First-principles data

HfSiO4 (I41/amd), La on Si's site, with the pure elements as reservoirs by rev-vdW-DF2 with HSE06 band edges (remark: not converged with the cell's size; not checked against measurements) => E_form (EF at midgap) 4.50 eV, preferred defect charge q with the electron chemical potential at mid-gap -1 e
GeSi3 (P-4m2), Ni at an interstitial site, chemically ordered alloy, elemental reservoirs (Δμi = 0 for all species) by r2SCAN with HSE06 band edges (remark: a lower state may be missing; not checked against measurements) => E_form (EF at midgap) 0.88 eV, preferred defect charge q with the electron chemical potential at mid-gap 0.00 e
2H-WS2 (P63/mmc), Au on W's site, with the pure elements as reservoirs by r2SCAN+rVV10 with HSE06 band edges (remark: not checked against measurements) => E_form (EF at midgap) 6.85 eV, preferred defect charge q with the electron chemical potential at mid-gap -1 e
sinoite (disilicon dinitride oxide), Co on the Si site, Δμi = 0 for all elements, relative to the elemental phases by HSE06 (remark: a hybrid suits this metal reservoir poorly; not checked against measurements) => E_form (EF at midgap) 4.26 eV, preferred defect charge q with the electron chemical potential at mid-gap -1 e, formation energy (charge +1, Fermi level at VBM) 6.12 eV, formation energy (charge 0, Fermi level at VBM) 6.25 eV, formation energy (charge -1, Fermi level at VBM) 7.56 eV, formation energy (charge -2, Fermi level at VBM) 11.09 eV
cubic STO, Ta on the Ti site, Δμi = 0 for all elements, relative to the elemental phases by rev-vdW-DF2 with HSE06 band edges (remark: not checked against measurements) => E_form (EF at midgap) -0.59 eV, preferred defect charge q with the electron chemical potential at mid-gap 1 e
hexagonal lanthana (P-3m1), Mo on the La site, Δμi = 0 for all elements, relative to the elemental phases by r2SCAN with HSE06 band edges (remark: not checked against measurements) => E_form (EF at midgap) 4.84 eV, preferred defect charge q with the electron chemical potential at mid-gap 2 e
4H-silicon carbide, Ca on the Si site, site 2a, first shell 4 × C at 1.88 Å on average, μi = μi(elemental) by rev-vdW-DF2 with HSE06 band edges (remark: not converged with the cell's size; not checked against measurements) => E_form (EF at midgap) 5.27 eV, preferred defect charge q with the electron chemical potential at mid-gap -1 e
monoclinic HfO2 (P21/c), interstitial N, in the growth that favours it most, with chemical potentials relative to the elements of -1.03 eV for N by r2SCAN with HSE06 band edges (remark: a lower state may be missing; not checked against measurements) => E_form (EF at midgap) 5.46 eV
ZnInGaO4 (indium gallium zinc oxide) (R3m), P on the Ga site, Δμi = 0 for all elements, relative to the elemental phases by r2SCAN with HSE06 band edges (remark: not checked against measurements) => E_form (EF at midgap) -0.62 eV, preferred defect charge q with the electron chemical potential at mid-gap 2 e
HfZrO4 (HZO) (P-1), La on the Hf site, chemically ordered alloy, elemental reservoirs (Δμi = 0 for all species) by r2SCAN with HSE06 band edges (remark: not checked against measurements) => E_form (EF at midgap) 2.40 eV, preferred defect charge q with the electron chemical potential at mid-gap -1 e
3R-molybdenum disulphide (R3m), Ge on the S site, site 3a, first shell 3 × Mo at 2.40 Å on average, μi = μi(elemental) by r2SCAN+rVV10 with HSE06 band edges (remark: not checked against measurements) => E_form (EF at midgap) 2.90 eV, preferred defect charge q with the electron chemical potential at mid-gap -1 e
As2Se3 (arsenic selenide) (C2/m), Br on the Se site, 4i lattice site bonded to 3 As, mean bond length 2.62 Å, formation energies referenced to the elements in their standard phases by rev-vdW-DF2 with HSE06 band edges (remark: not checked against measurements) => E_form (EF at midgap) -0.25 eV, preferred defect charge q with the electron chemical potential at mid-gap 1 e